DFT results

| compound | symmetry | system | functional | largest atomic magnetic moment from PBEsol+U+V [μB] |
|---|---|---|---|---|
| Fe(BF4)F | P4/n | - | PBEsol+U+V (U and V by linear response) | 3.36 |
| CoO₂Rb | Pna2₁, No. 33 | element: Co | PBEsol+U+V (U and V by linear response) | 2.66 |
| K2MnF5 | P4/mmm | element: Mn | PBEsol+U+V (U and V by linear response) | 3.23 |
| AsCrO₄ | Cmcm, No. 63 | element: Cr | PBEsol+U+V (U and V by linear response) | 2.45 |
| Cr₃LiMn₂O₈ | R3m, No. 160 | element: Mn | PBEsol+U+V (U and V by linear response) | 4.00 |
| Ca2Ni3F12 | R-3 | element: Ni | PBEsol+U+V (U and V by linear response) | 1.73 |
| LiMnNaO₂ | P-4m2, No. 115 | element: Mn | PBEsol+U+V (U and V by linear response) | 3.92 |
| Cs₃F₅Ni | P4/mmm, No. 123 | element: Ni | PBEsol+U+V (U and V by linear response) | 1.72 |
| calcite-type VBO3 | R-3c | element: V | PBEsol+U+V (U and V by linear response) | 1.61 |
| CsFeO₂ | I-42d, No. 122 | element: Fe | PBEsol+U+V (U and V by linear response) | 3.58 |
| tetragonal LiMnO₂ | I4₁/amd, No. 141 | - | PBEsol+U+V (U and V by linear response) | 3.34 |
| Ni₂O₅S | I4₁/amd, No. 141 | element: Ni | PBEsol+U+V (U and V by linear response) | 1.69 |
| Li₃MnPS | P4/nmm, No. 129 | element: Mn | PBEsol+U+V (U and V by linear response) | 4.16 |
| CrCs₂I₄ | Cmce, No. 64 | element: Cr | PBEsol+U+V (U and V by linear response) | 3.82 |
| FeLi₂O₃ | C2, No. 5 | element: Fe | PBEsol+U+V (U and V by linear response) | 3.88 |
| MoO₄Ta | I4₁md, No. 109 | element: Mo | PBEsol+U+V (U and V by linear response) | 1.63 |
| GaMoO3 | R-3 | element: Mo | PBEsol+U+V (U and V by linear response) | 1.68 |
| O3-type CrKO₂ | - | element: Cr | PBEsol+U+V (U and V by linear response) | 2.54 |
| Co₂O₄V | I4₁/amd, No. 141 | element: V | PBEsol+U+V (U and V by linear response) | 2.61 |
| Ba2FeWO6 | P4mm | element: Fe | PBEsol+U+V (U and V by linear response) | 3.32 |
| Mn2O3 | C2/c | element: Mn | PBEsol+U+V (U and V by linear response) | 3.51 |
| BaCo2O4 | C2 | element: Co | PBEsol+U+V (U and V by linear response) | 2.69 |
| LiMnFe2O4 | P-1 | element: Fe | PBEsol+U+V (U and V by linear response) | 4.19 |